Computed values

Formula, Symmetry, Case, Method, Remark, Change in the rigid work of separation per Be atom (from the pure crystal's) [eV], "Peak traction (in rigid separation, estimated at r2SCAN's peak opening) [GPa]", "Relative change in the peak traction (from the pure crystal's, estimated at r2SCAN's peak opening) [%]"
aluminum, "Fm-3m, no. 225", "(111) cleavage with Be replacing Al atoms at the fracture plane, 3.63 Be per nm² or 1 per 4 primitive cells of the plane, neutral cell, cut between atomic planes 2.30 Å apart", PBEsol on rescaled r²SCAN geometries, not checked against measurements, 0.27, 13.6, 11.6
copper, "Fm-3m, no. 225", "(111) cleavage with Be replacing Cu atoms at the fracture plane, 4.52 Be per nm² or 1 per 4 primitive cells of the plane, neutral cell, cut between atomic planes 2.06 Å apart", PBEsol on rescaled r²SCAN geometries, not checked against measurements, 0.17, 24.3, 2.7